According to PBEsol, Ga on the Fe site (Ga_Fe) in B2 AlFe (site fraction 1/16) has an energy of substitution of 0.73 eV.
According to PET-OMat-S (machine-learned potential), Se on the N site (Se_N) (site 3 of 3) in α-P₃N₅ (C2/c, No. 15) (site fraction 1/30) has an energy of substitution of 3.28 eV.
At the PBEsol level, Ge on the As site (Ge_As) (site 5 of 6) in ordered GaP₀.₂₅As₀.₇₅ (Pm, No. 6) (site fraction 1/12) shows an energy of substitution of 1.11 eV.
At the r²SCAN level, Sn substituting for V in α-Cu3V2O8 (P-1) (1 in 4) shows an energy of substitution of 5.20 eV.
According to SOGGA11, Cu on the Mn site (Cu_Mn) in InMnV₆ (Pm-3, No. 200) (site fraction 1/4) (remark: doubtful: it includes the strain energy of another functional's geometry) has an energy of substitution of 0.52 eV.
According to HSE06, Zn substituting for Ga in La2InGa (P4/mmm) (1 in 8) has an energy of substitution of 0.46 eV.
According to PBEsol, Pd on the Ni site (Pd_Ni) (site 3 of 3) in Ni₄CoO₈ (C2/m, No. 12) (site fraction 1/8) (remark: doubtful: the cell isn't fully relaxed) has an energy of substitution of 1.51 eV.
At the r²SCAN level, P on the Se site (P_Se) (site 2 of 2) in La₈GeSe₇ (I4/mmm, No. 139) (site fraction 1/14) shows an energy of substitution of 0.55 eV.
According to optB88-vdW, Sb on the Bi site (Sb_Bi) in BiSc₄As₂ (P2₁/m, No. 11) (site fraction 1/4) (remark: doubtful: it includes the strain energy of another functional's geometry) has an energy of substitution of -0.54 eV.
According to PBEsol, Au on the Ag site (Au_Ag) (next to 2 Ag and 11 Co) in Ag₂NiCo₅ (Cm, No. 8) (site fraction 1/6) has an energy of substitution of -0.45 eV.
At the PET-OMat-S (machine-learned potential) level, Li on the Ag site (Li_Ag) in ZnAg₄La (F-43m, No. 216) (site fraction 1/16) shows an energy of substitution of -0.39 eV.
At the HSE06 level, Cd on the Ga site (Cd_Ga) (10-fold site) in Ga₄PdSc (P2₁/m, No. 11) (site fraction 1/16) shows an energy of substitution of 0.53 eV.